According to scalar-relativistic LDA, a pair of neutral Sc and Sb atoms in vacuum (lowest electronic state found, classical scattering by the repulsive part of the potential, by centre-of-mass energy) (remark: not checked against measurements) has a diffusion cross section at 100 eV of 4.67 Å², a diffusion cross section at 300 eV of 2.80 Å², a diffusion cross section at 1000 eV of 1.44 Å² and a diffusion cross section at 3000 eV of 0.726 Å².

According to scalar-relativistic Hartree-Fock, a pair of neutral Si and Sc atoms in vacuum (lowest electronic state found, classical scattering by the repulsive part of the potential, by centre-of-mass energy) (remark: not checked against measurements) has a diffusion cross section at 100 eV of 3.33 Å², a diffusion cross section at 300 eV of 1.86 Å², a diffusion cross section at 1000 eV of 0.803 Å² and a diffusion cross section at 3000 eV of 0.352 Å².